Calculated properties

Q: What does optB86b-vdW give for a parallel bilayer of H-MoTe2 in AbA BcB stacking (sites lettered from the bottom, anions in capitals) (remark: not checked against measurements; sensitive to the choice of valence shells)?
A: The vertical distance between the nearest atomic planes of adjacent layers is 3.445 Å.

Task: estimate the rev-vdW-DF2 result for a pair of identically oriented InSe monolayers stacked as AbbA BccB (P = 2 GPa along the layer normal, ABC notation starting at the bottom, uppercase for anion sites) (remark: not checked against measurements; sensitive to the choice of valence shells).
Answer: vertical distance between the nearest atomic planes of adjacent layers 2.718 Å

Task: estimate the r2SCAN+rVV10 result for an antiparallel PtSe$_{2}$ homobilayer with the stacking sequence AbC AcB (registry given bottom first, anions in caps).
Answer: vertical distance between the nearest atomic planes of adjacent layers 2.977 Å, interlayer C-mode frequency (rigid-layer approximation) 16.5 1/cm and rigid-layer breathing mode frequency 25.1 1/cm

Q: What does optB86b-vdW give for 3R-stacked bilayer MoSe$_{2}$ (AbA BcB) (ε$_{biaxial}$ = +4%, registry given bottom first, anions in caps) (remark: not checked against measurements; sensitive to the choice of valence shells)?
A: The vertical distance between the nearest atomic planes of adjacent layers is 3.087 Å.